Calculated properties

We ran SevenNet-l3i5 (machine-learned potential) on the (001) surface of HfTiO4 in P21 (5.0 Å film) and found that its surface energy is 2.02 J m-2.

We ran PBEsol on a (10-10) slab of Ga1 Pt1 Y1 in P-62m, hexagonal (12.6 Å thick film) and found that its density of states within about 0.2 eV of the Fermi energy is 0.712 states/eV per atom.